First-principles data

SevenNet-0 (machine-learned potential) run on Ag3AsSe4 (space group P-43m), neutral Ag-on-As antisite, 32-atom cell, from the pure elements finished: formation energy = 1.53 eV
HSE run on Tl2Cr2PbO8 (thallium chromium lead oxide) (space group R-3m, No. 166), neutral point defect V(Cr), 26 atoms per supercell, pure elements as reference (remark: doubtful: it includes the strain energy of another functional's geometry) finished: formation energy = 9.60 eV
GGA-PBEsol run on Sc2MoO6 (scandium molybdenum oxide) (space group P42/mnm, No. 136), neutral point defect V(Sc), 36 atoms per supercell, pure elements as reference finished: formation energy = 13.02 eV
r2SCAN+SOC run on Ti-Mo-Al compound TiMo2Al2 (space group P4/mbm, No. 127), neutral point defect V(Al), 30 atoms per supercell, pure elements as reference finished: formation energy = 3.21 eV
r²SCAN run on Rb4Au2O (space group C2/m), neutral Rb vacancy (16-fold site), 35-atom cell, from the pure elements finished: formation energy = 2.05 eV
GGA-PBEsol run on KAg2FeV2O8 (space group P-3, No. 147), neutral point defect K(Ag), 42 atoms per supercell, pure elements as reference (remark: not the ground state) finished: formation energy = -2.60 eV
GGA-PBEsol run on SnSi9 (tin silicide) (space group I-4, No. 82), neutral point defect Sn(i), supercell of 30 atoms, under tin-rich conditions finished: formation energy = 3.65 eV
r2SCAN+D3(BJ) run on Ta4Al2CN (space group P-3m1, No. 164), neutral point defect N(i), 32 atoms per supercell, pure elements as reference finished: formation energy = -1.50 eV
r2SCAN+SOC run on Y3Ir7B2 (yttrium iridium boride) (space group C2/m, No. 12), neutral point defect V(Ir) (6-fold site), 36 atoms per supercell, pure elements as reference (remark: doubtful: it includes the strain energy of another functional's geometry) finished: formation energy = 2.58 eV
GGA-PBEsol run on Sr2PdCuAs2 (strontium palladium copper arsenide) (space group P-6m2, No. 187), neutral point defect Cu(Pd), 24 atoms per supercell, pure elements as reference (remark: doubtful) finished: formation energy = 0.46 eV
PET-OMat-S (machine-learned potential) run on GaAlPAs (space group Pmm2, No. 25), neutral point defect Ga(As), 32 atoms per supercell, pure elements as reference finished: formation energy = 2.53 eV
r²SCAN run on Hf-Ru-Rh-In compound HfRuRhIn (space group F-43m, No. 216), neutral point defect V(Hf), 32 atoms per supercell, pure elements as reference finished: formation energy = 5.07 eV
r²SCAN run on BaNi2Si (barium nickel silicide) (space group P63/mmc, No. 194), neutral point defect V(Si), 32 atoms per supercell, pure elements as reference finished: formation energy = 3.60 eV
mBEEF run on CaCo2SiGe (space group I4mm, No. 107), neutral point defect V(Ge), 25 atoms per supercell, pure elements as reference (remark: doubtful: it includes the strain energy of another functional's geometry) finished: formation energy = 3.54 eV
DFT-LDA run on Zr-V-Ni compound Zr2VNi3 (space group R-3m, No. 166), neutral point defect v(Zr), 24 atoms per supercell, pure elements as reference (remark: doubtful: it includes the strain energy of another functional's geometry) finished: formation energy = 2.95 eV
r²SCAN run on Nb4AlC2As (space group P-6m2), neutral Nb vacancy (site 1 of 2), 32-atom cell, from the pure elements finished: formation energy = 3.13 eV